GGA-PBEsol gives tetragonal perovskite TiBaO3 (lattice fixed to that of PbTiO3) a mean distance to the nearest neighbour of 2.059 Å and a mean distance from the Ba site to its 8 nearest neighbours of 2.757 Å. GGA-PBE gives Mn2STe in P-6m2 (+2.4% shear deformation between [11-20] and [0001]) a mean distance to the nearest neighbour of 2.605 Å, a shortest distance from Te to its first shell of neighbours of 2.816 Å and a longest distance from Te to its first shell of neighbours of 2.824 Å. GGA-PBEsol predicts that TiZrLi4Si2O10 in P4mm (+2.4% biaxial strain in (001), no Poisson relaxation) has a mean distance to the nearest neighbour of 1.787 Å, a shortest distance from Ti to its first shell of neighbours of 1.700 Å and a longest distance from Ti to its first shell of neighbours of 1.700 Å. GGA-PBE predicts that a two-dimensional structure of Bi3SbS6 has a mean distance to the nearest neighbour of 2.722 Å, a height between the outermost atoms of 6.617 Å, a lattice constant a of 4.016 Å, a lattice constant b of 7.005 Å and a mean distance from the S site to its first shell of neighbours of 2.859 Å. GGA-PBEsol predicts that Sc2O3 in R3m (under uniaxial strain of +1% in the [1-100] direction, other dimensions fixed) has a mean distance to the nearest neighbour of 2.047 Å, a shortest distance from Sc to its first shell of neighbours of 1.975 Å and a longest distance from Sc to its first shell of neighbours of 2.267 Å. GGA-PBEsol predicts that a sheet of In5GaTe2Se4 (-3% biaxial strain in its plane) has a mean distance to the nearest neighbour of 2.617 Å, a height between the outermost atoms of 5.707 Å, a shortest distance from Ga to its first shell of neighbours of 2.462 Å and a longest distance from Ga to its first shell of neighbours of 2.600 Å. PBE+D3(BJ) predicts that Ga4TeSe2S in P3m1 has a mean distance to the nearest neighbour of 2.474 Å, a lattice constant a of 3.817 Å and a mean distance from the Ga site to its 4 nearest neighbours of 2.491 Å. GGA-PBE predicts that a two-dimensional structure of PtZrS4 has a mean distance to the nearest neighbour of 2.458 Å, a height between the outermost atoms of 2.981 Å, a lattice constant a of 3.632 Å, a lattice constant b of 5.955 Å and a mean distance from the Zr site to its 6 nearest neighbours of 2.572 Å. GGA-PBE gives Ni2CoSi6 in P-3m1 (+1.5% biaxial strain in (0001), no Poisson relaxation) a mean distance to the nearest neighbour of 2.334 Å, a shortest distance from Co to its first shell of neighbours of 2.295 Å and a longest distance from Co to its first shell of neighbours of 2.351 Å. GGA-PBEsol predicts that HgZnSeTe in P3m1 (+3% biaxial strain in the (11-20) plane, other dimensions held) has a mean distance to the nearest neighbour of 2.594 Å, a shortest distance from Zn to its first shell of neighbours of 2.492 Å and a longest distance from Zn to its first shell of neighbours of 2.700 Å. GGA-PBEsol gives a sheet of In3GaSe4 (+1% biaxial strain in its plane) a mean distance to the nearest neighbour of 2.578 Å, a height between the outermost atoms of 5.287 Å, a shortest distance from Ga to its first shell of neighbours of 2.477 Å and a longest distance from Ga to its first shell of neighbours of 2.626 Å. GGA-PBEsol predicts that Ca3SnTi2O9 in Cmmm (on the lattice of Pb3SnTi2O9) has a mean distance to the nearest neighbour of 2.070 Å and a mean distance from the Ca site to its 12 nearest neighbours of 2.814 Å.